First-principles data

Compound	Symmetry	System	Method	Result	experiment
Cd₂Mn₂SeTe₃	No. 156	-	WC	ΔH_f -0.17 eV/atom	-
ferroelectric lithium niobate	No. 161	-	HSE06@PBE	calculated bandgap energy 5.45 eV	band gap 4.0 eV (approximate value)
hcp titanium	-	+0.5% [1-100] uniaxial strain	r²SCAN	calculated bandgap energy 0.00 eV	unstrained Ti (P63/mmc): band gap 0 eV (a metal, no gap)
Hg2CrO4	I4/mmm	-	PBE	ΔH_f -0.77 eV/atom	-